A surface Hf atom (bonded to 6 O, and to N of the adsorbate; 1.5 Å below the adsorbate-free surface's top heavy atom) beside intact adsorbed trimethyl(pyrrolidino)silane on OH-terminated m-HfO2(-111) (terminal OH: 2.3 nm⁻², bridging OH: 2.3 nm⁻²) (surface coverage 0.76 nm⁻²) was studied in r²SCAN ΔSCF on r²SCAN+rVV10 geometries (remark: its lab check passed, but had no case like this; its calibration, in a metal, may not carry over; less sure for a transition metal in a compound), where its Hf 4f7/2 XPS peak position on a binding-energy scale zeroed at the adsorbate-free surface's vacuum level and calibrated with one measured line equals 21.54 eV.